Task: estimate the r²SCAN+rVV10 result for Sn adatom on free-standing 1L 1H-MoS<sub>2</sub> with a V_Mo + 3V_S defect complex of adjacent sites, cut from the upper face (where it lands from above).
Answer: Bader charge of Sn 0.62 e, Hirshfeld moment of Sn 0.22 μB, net spin moment 2 μB and shortest Sn-Mo distance 2.91 Å

Task: estimate the r²SCAN result for Sn migration by the interstitial mechanism in Ta2N (P-31m).
Answer: Bader charge of Sn (at the transition state) -0.55 e, magnetic moment of Sn (at the transition state) 0.0 μB, relaxation volume (at the transition state) 23.5 Å³, shortest Sn-Ta distance (at the transition state) 2.40 Å and shortest Sn-N distance (at the transition state) 2.80 Å

Q: What does r²SCAN give for S on O's site next to Sn on Zn's site in wurtzite ZnO (P63mc) (charge +2, atom: Sn with 4 O at 2.00 to 2.15 Å and 1 S at 2.41 Å, part of the defect)?
A: The Bader charge of Sn (ground state) is 2.25 e.

Q: What does r²SCAN+rVV10 give for single Sn atom on free-standing ML 1T-ZrS<sub>2</sub> with a top-bottom S vacancy pair at the shortest possible separation (where it lands)?
A: The Bader charge of Sn is 0.41 e, the shortest Sn-S distance is 2.64 Å and the shortest Sn-Zr distance is 3.10 Å.